1. BaPt2S4 in P21/m, electrons: r²SCAN with spin–orbit coupling Seebeck coefficient α for a doping density of 1e+18/cm³ at 600 K -624 μV/K, Seebeck coefficient α for a doping density of 1e+19/cm³ at 600 K -426 μV/K, Seebeck coefficient α for a doping density of 1e+20/cm³ at 600 K -230 μV/K, Seebeck coefficient α for a doping density of 1e+21/cm³ at 600 K -62 μV/K
2. Sr2RhTaO6 in I4/m, no. 87, CB electrons: r²SCAN with spin–orbit coupling Seebeck coefficient α for a doping density of 1e+18/cm³ at 600 K -636 μV/K, Seebeck coefficient α for a doping density of 1e+19/cm³ at 600 K -438 μV/K, Seebeck coefficient α for a doping density of 1e+20/cm³ at 600 K -245 μV/K, Seebeck coefficient α for a doping density of 1e+21/cm³ at 600 K -100 μV/K
3. La4N2Se3 in C2/c, no. 15, CB electrons: HSE06 with spin–orbit coupling Seebeck coefficient α for a doping density of 1e+18/cm³ at 600 K -628 μV/K, Seebeck coefficient α for a doping density of 1e+19/cm³ at 600 K -430 μV/K, Seebeck coefficient α for a doping density of 1e+20/cm³ at 600 K -233 μV/K, Seebeck coefficient α for a doping density of 1e+21/cm³ at 600 K -54 μV/K
4. LaY3O6 in Ia-3, no. 206, CB electrons: r²SCAN with spin–orbit coupling Seebeck coefficient α for a doping density of 1e+18/cm³ at 600 K -585 μV/K, Seebeck coefficient α for a doping density of 1e+19/cm³ at 600 K -390 μV/K, Seebeck coefficient α for a doping density of 1e+20/cm³ at 600 K -220 μV/K, Seebeck coefficient α for a doping density of 1e+21/cm³ at 600 K -105 μV/K
5. Sr3As4 in Fdd2, no. 43, CB electrons: r²SCAN with spin–orbit coupling (remark: The undoped crystal's own electrons and holes change the coefficient by 10 μV/K or more up to 10¹⁹ per cm³ at 900 K, and the second set's often at heavier doping and lower temperature too. Those values hang on the gap, and on giving electrons and holes the same relaxation time. r2SCAN usually makes a gap too narrow. HSE06 gives these bands a gap of 1.12 eV) Seebeck coefficient α for a doping density of 1e+18/cm³ at 600 K -603 μV/K, Seebeck coefficient α for a doping density of 1e+19/cm³ at 600 K -408 μV/K, Seebeck coefficient α for a doping density of 1e+20/cm³ at 600 K -223 μV/K, Seebeck coefficient α for a doping density of 1e+21/cm³ at 600 K -79 μV/K
6. Ca3Ta4O12F2 in R-3m, no. 166, mobile holes (h⁺): HSE06 with spin–orbit coupling Seebeck coefficient α for a doping density of 1e+18/cm³ at 600 K 794 μV/K, Seebeck coefficient α for a doping density of 1e+19/cm³ at 600 K 596 μV/K, Seebeck coefficient α for a doping density of 1e+20/cm³ at 600 K 397 μV/K, Seebeck coefficient α for a doping density of 1e+21/cm³ at 600 K 200 μV/K
7. BaZr(BO3)2 (barium zirconium borate) in R-3c, no. 167, CB electrons: r²SCAN with spin–orbit coupling Seebeck coefficient α for a doping density of 1e+18/cm³ at 600 K -651 μV/K, Seebeck coefficient α for a doping density of 1e+19/cm³ at 600 K -453 μV/K, Seebeck coefficient α for a doping density of 1e+20/cm³ at 600 K -260 μV/K, Seebeck coefficient α for a doping density of 1e+21/cm³ at 600 K -99 μV/K
8. BaCuSi2P3 in P21/m, electrons: HSE06 with spin–orbit coupling Seebeck coefficient α for a doping density of 1e+18/cm³ at 600 K -497 μV/K, Seebeck coefficient α for a doping density of 1e+19/cm³ at 600 K -301 μV/K, Seebeck coefficient α for a doping density of 1e+20/cm³ at 600 K -121 μV/K
9. Ca3Al2P4 in C2/c, no. 15, CB electrons: r²SCAN with spin–orbit coupling Seebeck coefficient α for a doping density of 1e+18/cm³ at 600 K -593 μV/K, Seebeck coefficient α for a doping density of 1e+19/cm³ at 600 K -396 μV/K, Seebeck coefficient α for a doping density of 1e+20/cm³ at 600 K -214 μV/K, Seebeck coefficient α for a doping density of 1e+21/cm³ at 600 K -109 μV/K
10. RbAlSiO4 in Pna21, no. 33, CB electrons: HSE06 with spin–orbit coupling Seebeck coefficient α for a doping density of 1e+18/cm³ at 600 K -484 μV/K, Seebeck coefficient α for a doping density of 1e+19/cm³ at 600 K -288 μV/K, Seebeck coefficient α for a doping density of 1e+20/cm³ at 600 K -116 μV/K
11. SrAl2O4 in P63, electrons: r²SCAN with spin–orbit coupling Seebeck coefficient α for a doping density of 1e+18/cm³ at 600 K -476 μV/K, Seebeck coefficient α for a doping density of 1e+19/cm³ at 600 K -281 μV/K, Seebeck coefficient α for a doping density of 1e+20/cm³ at 600 K -111 μV/K
12. Ag2TeSe in Cm, no. 8, CB electrons: r²SCAN with spin–orbit coupling (remark: The undoped crystal's own electrons and holes change the coefficient by 10 μV/K or more up to 10²¹ per cm³ at 300 K, up to 10²¹ at 600 K and up to 10²¹ at 900 K, and the second set's often at heavier doping and lower temperature too. Those values hang on the overlap, and on giving electrons and holes the same relaxation time. r2SCAN can close a real gap. HSE06 gives these bands no gap) Seebeck coefficient α for a doping density of 1e+18/cm³ at 600 K -19 μV/K, Seebeck coefficient α for a doping density of 1e+19/cm³ at 600 K -19 μV/K, Seebeck coefficient α for a doping density of 1e+20/cm³ at 600 K -19 μV/K, Seebeck coefficient α for a doping density of 1e+21/cm³ at 600 K -22 μV/K
13. RbY(SeO3)Cl2 in P-1, holes: r²SCAN with spin–orbit coupling (remark: The holes are so heavy that they may hop rather than move in bands, which the calculation assumes) Seebeck coefficient α for a doping density of 1e+18/cm³ at 600 K 794 μV/K, Seebeck coefficient α for a doping density of 1e+19/cm³ at 600 K 595 μV/K, Seebeck coefficient α for a doping density of 1e+20/cm³ at 600 K 397 μV/K, Seebeck coefficient α for a doping density of 1e+21/cm³ at 600 K 202 μV/K
14. La11Y5O24 in C2, no. 5, CB electrons: r²SCAN with spin–orbit coupling Seebeck coefficient α for a doping density of 1e+18/cm³ at 600 K -531 μV/K, Seebeck coefficient α for a doping density of 1e+19/cm³ at 600 K -334 μV/K, Seebeck coefficient α for a doping density of 1e+20/cm³ at 600 K -153 μV/K, Seebeck coefficient α for a doping density of 1e+21/cm³ at 600 K -31 μV/K
15. Cs4Mg3H10 in Cmce, no. 64, mobile holes (h⁺): r²SCAN with spin–orbit coupling Seebeck coefficient α for a doping density of 1e+18/cm³ at 600 K 733 μV/K, Seebeck coefficient α for a doping density of 1e+19/cm³ at 600 K 535 μV/K, Seebeck coefficient α for a doping density of 1e+20/cm³ at 600 K 337 μV/K, Seebeck coefficient α for a doping density of 1e+21/cm³ at 600 K 146 μV/K
16. RbCd(CO3)F in P-6c2, no. 188, CB electrons: r²SCAN with spin–orbit coupling Seebeck coefficient α for a doping density of 1e+18/cm³ at 600 K -508 μV/K, Seebeck coefficient α for a doping density of 1e+19/cm³ at 600 K -312 μV/K, Seebeck coefficient α for a doping density of 1e+20/cm³ at 600 K -135 μV/K
17. AgHfVO5 in C2/c, electrons: HSE06 with spin–orbit coupling Seebeck coefficient α for a doping density of 1e+18/cm³ at 600 K -698 μV/K, Seebeck coefficient α for a doping density of 1e+19/cm³ at 600 K -500 μV/K, Seebeck coefficient α for a doping density of 1e+20/cm³ at 600 K -307 μV/K, Seebeck coefficient α for a doping density of 1e+21/cm³ at 600 K -134 μV/K
18. K2NaInP2 in Ibam, no. 72, CB electrons: r²SCAN with spin–orbit coupling Seebeck coefficient α for a doping density of 1e+18/cm³ at 600 K -413 μV/K, Seebeck coefficient α for a doping density of 1e+19/cm³ at 600 K -235 μV/K, Seebeck coefficient α for a doping density of 1e+20/cm³ at 600 K -151 μV/K, Seebeck coefficient α for a doping density of 1e+21/cm³ at 600 K -109 μV/K
19. C9H7NaO7 in P-1, no. 2, mobile holes (h⁺): r²SCAN with spin–orbit coupling Seebeck coefficient α for a doping density of 1e+18/cm³ at 600 K 718 μV/K, Seebeck coefficient α for a doping density of 1e+19/cm³ at 600 K 520 μV/K, Seebeck coefficient α for a doping density of 1e+20/cm³ at 600 K 320 μV/K, Seebeck coefficient α for a doping density of 1e+21/cm³ at 600 K 115 μV/K
20. CaIn2O4 in Cmcm, holes: r²SCAN with spin–orbit coupling Seebeck coefficient α for a doping density of 1e+18/cm³ at 600 K 815 μV/K, Seebeck coefficient α for a doping density of 1e+19/cm³ at 600 K 617 μV/K, Seebeck coefficient α for a doping density of 1e+20/cm³ at 600 K 419 μV/K, Seebeck coefficient α for a doping density of 1e+21/cm³ at 600 K 222 μV/K
21. CuAl3P2Se2 in P-4m2, no. 115, mobile holes (h⁺): r²SCAN with spin–orbit coupling (remark: The undoped crystal's own electrons and holes change the coefficient by 10 μV/K or more up to 10¹⁸ per cm³ at 900 K, and the second set's often at heavier doping and lower temperature too. Those values hang on the gap, and on giving electrons and holes the same relaxation time. r2SCAN usually makes a gap too narrow. HSE06 gives these bands a gap of 1.87 eV) Seebeck coefficient α for a doping density of 1e+18/cm³ at 600 K 752 μV/K, Seebeck coefficient α for a doping density of 1e+19/cm³ at 600 K 554 μV/K, Seebeck coefficient α for a doping density of 1e+20/cm³ at 600 K 357 μV/K, Seebeck coefficient α for a doping density of 1e+21/cm³ at 600 K 165 μV/K
22. CaZn2As2 in P-3m1, no. 164, mobile holes (h⁺): HSE06 with spin–orbit coupling Seebeck coefficient α for a doping density of 1e+18/cm³ at 600 K 493 μV/K, Seebeck coefficient α for a doping density of 1e+19/cm³ at 600 K 301 μV/K, Seebeck coefficient α for a doping density of 1e+20/cm³ at 600 K 139 μV/K
23. La3SiN4F in Pnma, no. 62, CB electrons: HSE06 with spin–orbit coupling Seebeck coefficient α for a doping density of 1e+18/cm³ at 600 K -604 μV/K, Seebeck coefficient α for a doping density of 1e+19/cm³ at 600 K -407 μV/K, Seebeck coefficient α for a doping density of 1e+20/cm³ at 600 K -219 μV/K, Seebeck coefficient α for a doping density of 1e+21/cm³ at 600 K -67 μV/K
24. YSeS in Immm, no. 71, CB electrons: r²SCAN with spin–orbit coupling (remark: The undoped crystal's own electrons and holes change the coefficient by 10 μV/K or more up to 10¹⁸ per cm³ at 600 K and up to 10¹⁹ at 900 K, and the second set's often at heavier doping and lower temperature too. Those values hang on the gap, and on giving electrons and holes the same relaxation time. r2SCAN usually makes a gap too narrow. HSE06 gives these bands a gap of 1.24 eV) Seebeck coefficient α for a doping density of 1e+18/cm³ at 600 K -636 μV/K, Seebeck coefficient α for a doping density of 1e+19/cm³ at 600 K -471 μV/K, Seebeck coefficient α for a doping density of 1e+20/cm³ at 600 K -274 μV/K, Seebeck coefficient α for a doping density of 1e+21/cm³ at 600 K -81 μV/K
25. Y2Ti2O7 (yttrium dititanate) in Cmc21, no. 36, mobile holes (h⁺): r²SCAN with spin–orbit coupling (remark: The holes are so heavy that they may hop rather than move in bands, which the calculation assumes) Seebeck coefficient α for a doping density of 1e+18/cm³ at 600 K 832 μV/K, Seebeck coefficient α for a doping density of 1e+19/cm³ at 600 K 633 μV/K, Seebeck coefficient α for a doping density of 1e+20/cm³ at 600 K 435 μV/K, Seebeck coefficient α for a doping density of 1e+21/cm³ at 600 K 236 μV/K
26. zinc blende mercury(II) selenide in F-43m, no. 216, CB electrons: r²SCAN with spin–orbit coupling (remark: The undoped crystal's own electrons and holes change the coefficient by 10 μV/K or more up to 10¹⁸ per cm³ at 300 K, up to 10¹⁹ at 600 K and up to 10¹⁹ at 900 K, and the second set's often at heavier doping and lower temperature too. Those values hang on the overlap, and on giving electrons and holes the same relaxation time. r2SCAN can close a real gap. HSE06 gives these bands no gap) Seebeck coefficient α for a doping density of 1e+18/cm³ at 600 K -49 μV/K, Seebeck coefficient α for a doping density of 1e+19/cm³ at 600 K -77 μV/K, Seebeck coefficient α for a doping density of 1e+20/cm³ at 600 K -48 μV/K
27. Cu3AsS4 in P-43m, no. 215, CB electrons: r²SCAN with spin–orbit coupling (remark: The undoped crystal's own electrons and holes change the coefficient by 10 μV/K or more up to 10²¹ per cm³ at 300 K, up to 10²¹ at 600 K and up to 10²¹ at 900 K, and the second set's often at heavier doping and lower temperature too. Those values, of which some even have their sign reversed, hang on the overlap, and on giving electrons and holes the same relaxation time. r2SCAN can close a real gap. HSE06 gives these bands no gap) Seebeck coefficient α for a doping density of 1e+18/cm³ at 600 K 38 μV/K, Seebeck coefficient α for a doping density of 1e+19/cm³ at 600 K 38 μV/K, Seebeck coefficient α for a doping density of 1e+20/cm³ at 600 K 37 μV/K, Seebeck coefficient α for a doping density of 1e+21/cm³ at 600 K 22 μV/K
28. HfS2 (hafnium(IV) sulfide) in R-3m, no. 166, CB electrons: HSE06 with spin–orbit coupling Seebeck coefficient α for a doping density of 1e+18/cm³ at 600 K -661 μV/K, Seebeck coefficient α for a doping density of 1e+19/cm³ at 600 K -463 μV/K, Seebeck coefficient α for a doping density of 1e+20/cm³ at 600 K -268 μV/K, Seebeck coefficient α for a doping density of 1e+21/cm³ at 600 K -101 μV/K
29. ZrS3 (zirconium trisulphide) in Cmcm, no. 63, mobile holes (h⁺): r²SCAN with spin–orbit coupling (remark: The undoped crystal's own electrons and holes change the coefficient by 10 μV/K or more up to 10¹⁸ per cm³ at 900 K, and the second set's often at heavier doping and lower temperature too. Those values hang on the gap, and on giving electrons and holes the same relaxation time. r2SCAN usually makes a gap too narrow. HSE06 gives these bands a gap of 1.82 eV) Seebeck coefficient α for a doping density of 1e+18/cm³ at 600 K 712 μV/K, Seebeck coefficient α for a doping density of 1e+19/cm³ at 600 K 514 μV/K, Seebeck coefficient α for a doping density of 1e+20/cm³ at 600 K 318 μV/K, Seebeck coefficient α for a doping density of 1e+21/cm³ at 600 K 144 μV/K
30. Ba3GeO5 in I4/mcm, holes: HSE06 with spin–orbit coupling Seebeck coefficient α for a doping density of 1e+18/cm³ at 600 K 797 μV/K, Seebeck coefficient α for a doping density of 1e+19/cm³ at 600 K 598 μV/K, Seebeck coefficient α for a doping density of 1e+20/cm³ at 600 K 400 μV/K, Seebeck coefficient α for a doping density of 1e+21/cm³ at 600 K 202 μV/K
31. SrHfO3 (strontium hafnium oxide) in Imma, no. 74, CB electrons: r²SCAN with spin–orbit coupling Seebeck coefficient α for a doping density of 1e+18/cm³ at 600 K -551 μV/K, Seebeck coefficient α for a doping density of 1e+19/cm³ at 600 K -354 μV/K, Seebeck coefficient α for a doping density of 1e+20/cm³ at 600 K -176 μV/K, Seebeck coefficient α for a doping density of 1e+21/cm³ at 600 K -82 μV/K
32. KC6O3NH2Cl2 in P-1, no. 2, mobile holes (h⁺): r²SCAN with spin–orbit coupling Seebeck coefficient α for a doping density of 1e+18/cm³ at 600 K 692 μV/K, Seebeck coefficient α for a doping density of 1e+19/cm³ at 600 K 494 μV/K, Seebeck coefficient α for a doping density of 1e+20/cm³ at 600 K 295 μV/K, Seebeck coefficient α for a doping density of 1e+21/cm³ at 600 K 102 μV/K